Simulation summary

- InSn2Se4 in I-42d, (110) surface plane, film thickness 3.5 Å: PET-MAD-S 1.6 (machine-learned potential) surface formation energy 0.4 J/m2
- Y3Ru4Bi in C2/m: GGA-PBEsol D(E) averaged from about 0.4 eV below to about 0.4 eV above EF 0.660 states/eV per atom